Al on Zr's site near the interface of amorphous ZrO2 on amorphous Al2O3, 0.7 Å into the amorphous ZrO2 from interface 1, at a site bonded to 7 O / r²SCAN (remark: one site in one model; shallow levels aren't counted; includes a wider rearrangement of the stack) / stable charge with the Fermi level at the VBM of amorphous ZrO2 1 e / stable charge with the Fermi level at the CBM of amorphous ZrO2 -1 e